Q: What does HSE06 give for monoclinic PbSn2GeTe4 (Cm, no. 8)?
A: The calculated band gap is 0.64 eV.

Q: What does r²SCAN give for Hf3RuOs2 (Cmmm)?
A: The calculated band gap is 0.00 eV.

Task: estimate the r2SCAN+rVV10 result for orthorhombic KInSe (Pmn21, no. 31).
Answer: calculated band gap 1.33 eV

Q: What does HSE06 give for tetragonal ZnBe4Te5 (I-4m2, no. 119)?
A: The calculated band gap is 2.60 eV.

Task: estimate the HSE06 result for trigonal LaGeSbO6 (P312, no. 149).
Answer: calculated band gap 5.61 eV

Task: estimate the HSE06 result for cubic magnesium thioindate (Fd-3m, no. 227).
Answer: calculated band gap 2.75 eV

Task: estimate the HSE06 result for CaAgVO4 (Pnma).
Answer: calculated band gap 3.74 eV

Q: What does HSE06 give for orthorhombic lead niobate (Pbcn, no. 60)?
A: The calculated band gap is 4.37 eV.

Q: What does HSE06 give for orthorhombic KBiTi2O6 (Pma2, no. 28)?
A: The calculated band gap is 4.07 eV.
As measured, K0.5Bi0.5TiO3 (alloy, P4mm) has an optical gap of 3.01 eV (ceramic, direct, UV-visible).

Q: What does HSE06 give for kesterite Ag2ZnSiSe4?
A: The calculated band gap is 1.98 eV.

Task: estimate the HSE06 result for monoclinic ordered Ga2Te1.75Se1.25 (Pm, no. 6).
Answer: calculated band gap 1.67 eV

Task: estimate the HSE06 result for monoclinic Ba2La2Nd2Mg3HfTa2O18 (P21/c, no. 14) (remark: 4f levels left out).
Answer: calculated band gap 5.77 eV

Task: estimate the r²SCAN result for orthorhombic KBa3O2 (Pmmn, no. 59).
Answer: calculated band gap 0.00 eV

Q: What does r²SCAN give for tetragonal LaCoN2 (I-42d, no. 122)?
A: The calculated band gap is 0.00 eV.

Task: estimate the r²SCAN result for NaLiBaGaAlO2N2 (P2/m).
Answer: calculated band gap 2.66 eV

Task: estimate the HSE06 result for monoclinic In2P2O7 (P21/c, no. 14).
Answer: calculated band gap 4.76 eV

Q: What does HSE06 give for trigonal AgScTe2 (P-3m1, no. 164)?
A: The calculated band gap is 0.82 eV.

Q: What does HSEsol give for cubic TlPaO3 (Pm-3m, no. 221)?
A: The calculated band gap is 4.03 eV.

Q: What does r2SCAN+rVV10 give for tetragonal CuMg2ScTe4 (I-42m, no. 121)?
A: The calculated band gap is 1.76 eV.

Task: estimate the HSE06 result for monoclinic ZrSnTe3 (C2/m, no. 12).
Answer: calculated band gap 0.83 eV

Task: estimate the DD-r2SCANH with spin-orbit coupling result for tetragonal BaCaMgWN4 (I-4, no. 82).
Answer: calculated band gap 4.35 eV

Task: estimate the revTPSS result for Ca4Y2Pb2CO (P4/mmm).
Answer: calculated band gap 0.00 eV

Q: What does HSE06 give for cubic trifluorosulfonium tetrafluoroborate (I23, no. 197)?
A: The calculated band gap is 7.88 eV.

Task: estimate the r2SCAN0 result for Ca5Hg7O12 (C2/c).
Answer: calculated band gap 3.71 eV

Q: What does HSE06 give for trigonal ThRuP8 (P-31c, no. 163)?
A: The calculated band gap is 0.93 eV.

Q: What does HSE06 give for tetragonal Cs3RbPb2Si2 (P-42c, no. 112)?
A: The calculated band gap is 1.16 eV.

Q: What does HSE06 give for monoclinic LiBaYMg2Ag2Sb4 (P21/m, no. 11)?
A: The calculated band gap is 0.43 eV.

Task: estimate the HSE06 result for cubic TmGaF6 (Fm-3m, no. 225) (remark: 4f levels left out).
Answer: calculated band gap 8.95 eV

Q: What does optB86b-vdW give for CsCuMgTe3 (Cmcm)?
A: The calculated band gap is 0.00 eV.

Q: What does r2SCAN+U give for monoclinic NaLa2FeO6 (P21/c, no. 14)?
A: The calculated band gap is 1.61 eV.

Task: estimate the HSE06 result for tetragonal Mg2ZnAs2 (I41/acd, no. 142).
Answer: calculated band gap 1.60 eV

Q: What does HSE06 give for trigonal SiBCP (P3m1, no. 156)?
A: The calculated band gap is 2.04 eV.